Simulation summary

- surface dissociation step O2(ad) → 2 O(ad) on iridium(211) with a pre-existing oxygen coverage of 9.1 atoms per nm², slab cell with a surface area of 1.09 nm²: RPBE//rev-vdW-DF2 (remark: the layer rearranges into a higher form than its reference, and a lower one may exist; the layer has a lower arrangement that the search missed; the search may have missed a lower arrangement of the layer) activation energy (Ea) relative to the adsorbed reactant state 0.23 eV, reverse reaction barrier with respect to separately adsorbed products 1.47 eV